freestanding (001)-oriented HfO2 thin film 4 cation layers thick, cut from the ferroelectric orthorhombic Pca2_1 phase, polar axis c, with 2 × (O replaced by 2 F) on each face per 26 Å² cell, faces named by its polarization as cut | r²SCAN+rVV10 (remark: not checked against measurements; the film left that phase as it relaxed, and what it became depends on the search) | percent change in the distance between cation planes 1 and 2 with respect to the bulk (counting from the positively polarized surface) 11.5 % | percent change in the distance between cation planes 2 and 3 with respect to the bulk (counting from the positively polarized surface) -8.0 % | percent change in the distance between cation planes 3 and 4 with respect to the bulk (counting from the positively polarized surface) 11.5 %
free-standing ZrO2 slab (parent phase: tetragonal P42/nmc, orientation: (100), cation layers: 8), indexed on a 3.6 × 3.6 × 5.2 Å cell, with 1 NH3 taken up on each face per 37 Å² cell | r²SCAN+rVV10 (remark: not checked against measurements; it may have no barrier to the lower form; sensitive to the arrangement of H; only metastable) | relative change in interlayer spacing from the bulk value for cation layers 1 and 2 (layer 1 at the face with the higher vacuum level) -8.8 % | relative change in interlayer spacing from the bulk value for cation layers 2 and 3 (layer 1 at the face with the higher vacuum level) 4.5 % | relative change in interlayer spacing from the bulk value for cation layers 3 and 4 (layer 1 at the face with the higher vacuum level) -2.0 % | relative change in interlayer spacing from the bulk value for cation layers 4 and 5 (layer 1 at the face with the higher vacuum level) 3.1 % | relative change in interlayer spacing from the bulk value for cation layers 5 and 6 (layer 1 at the face with the higher vacuum level) -5.5 % | relative change in interlayer spacing from the bulk value for cation layers 6 and 7 (layer 1 at the face with the higher vacuum level) 12.6 %